Calculated properties

When CdBeSe2 (Pna21, #33) is calculated with a switching path (energies and Berry phases in r²SCAN+rVV10), the intrinsic coercive electric field E_c is 40.9 MV/cm.